At the rev-vdW-DF2 level, the reaction Si2Cl6* → 2 SiCl3* on Si-terminated tetragonal MoSi2(112) (remark: this method missed its lab check; the path may rise further; only an estimate, as no saddle converged) shows an energy barrier for the surface reaction from the adsorbed initial state of 0.51 eV and a transition-state energy referenced to the vapor-phase reactant of -0.07 eV.
At the rev-vdW-DF2 level, the reaction Mo((CH3)3CN)2(N(CH3)2)2* → Mo((CH3)3CN)2(N(CH3)2)* + N(CH3)2* on Mo(110) precovered with 24.0 B per nm² (1.75 nm² cell) (remark: this method missed its lab check on clean surfaces' barriers; the search may have missed a lower arrangement of the layer) shows an energy barrier for the surface reaction from the adsorbed initial state of 0.42 eV and a transition-state energy referenced to the vapor-phase reactant of -3.51 eV.
At the rev-vdW-DF2 level, the reaction Ti(CH3CH(CH3)O)2(NH3)* → Ti(CH3CH(CH3)O)(NH3)* + CH3CH(CH3)O* on N/Ti-terminated TiN(100) (remark: this method missed its lab check) shows an energy barrier for the surface reaction from the adsorbed initial state of 1.47 eV.
According to r2SCAN+rVV10//rev-vdW-DF2, the surface dissociation step O2(ad) → 2 O(ad) on nickel(111) (remark: the same calculation in rev-vdW-DF2 missed its lab check; it probably has a faster way to split) has an energy barrier for the surface reaction from the adsorbed initial state of 0.01 eV and a transition-state energy referenced to the vapor-phase reactant of -1.82 eV.
According to rev-vdW-DF2, Al(CH3)F2* dissociation to Al(CH3)F* + F* at the (211) surface of rhodium (remark: this method missed its lab check) has an energy barrier for the surface reaction from the adsorbed initial state of 0.98 eV and a transition-state energy referenced to the vapor-phase reactant of -0.88 eV.
According to rev-vdW-DF2, the reaction MoO2I2* → MoO2I* + I* on Si-terminated Mo3Si(110) (remark: this method missed its lab check; it probably has a faster way to split) has an energy barrier for the surface reaction from the adsorbed initial state of 0.55 eV and a transition-state energy referenced to the vapor-phase reactant of -3.38 eV.
At the optB88-vdW//rev-vdW-DF2 level, the surface step SiCl3CH3(ads) → CH3(ads) + SiCl3(ads) on CsCl-structured RuSi(110) with mixed Ru/Si termination (remark: the same calculation in rev-vdW-DF2 missed its lab check; DFT didn't follow the whole path; an earlier saddle may be higher; further bonds break past the saddle) shows an energy barrier for the surface reaction from the adsorbed initial state of 0.89 eV and a transition-state energy referenced to the vapor-phase reactant of 0.36 eV.
At the optB88-vdW//rev-vdW-DF2 level, the reaction CH3CHNCH3* → CH3CNCH3* + H* on Ru(10-11) (remark: the same calculation in rev-vdW-DF2 missed its lab check) shows an energy barrier for the surface reaction from the adsorbed initial state of 0.06 eV and a transition-state energy referenced to the vapor-phase reactant of -2.09 eV.
According to rev-vdW-DF2, the elementary step MoO2(NH3)* → MoO2* + NH3* on the Mo/N termination of β-Mo2N(001) (remark: this method missed its lab check) has an energy barrier for the surface reaction from the adsorbed initial state of 0.66 eV.
According to r2SCAN+rVV10//rev-vdW-DF2, the reaction Co(CH3C(O)CHC(CH2)O)(acac)* → Co(acac)* + CH3C(O)CHC(CH2)O* on Si-terminated CoSi2(111) (acac: acetylacetonate) (remark: the same calculation in rev-vdW-DF2 missed its lab check; the barrier may be too low, as DFT didn't follow the whole path; the barrier may be far too high, as the path may not begin at the reactant's lowest pose) has an energy barrier for the surface reaction from the adsorbed initial state of 0.13 eV.
According to rev-vdW-DF2, cleavage of chlorine from surface-bound SiCl2I2, with SiClI2 and Cl both staying adsorbed, on NiSi2(111) terminated by silicon (remark: this method missed its lab check; a lower path, on which other bonds change too, may exist) has an energy barrier for the surface reaction from the adsorbed initial state of 0.79 eV and a transition-state energy referenced to the vapor-phase reactant of 0.19 eV.
According to optB88-vdW//rev-vdW-DF2, cleavage of hydrogen from surface-bound AlH3Br, with AlH2Br and H both staying adsorbed, on Al3Ti(110) terminated by aluminum (remark: the same calculation in rev-vdW-DF2 missed its lab check) has an energy barrier for the surface reaction from the adsorbed initial state of 0.11 eV.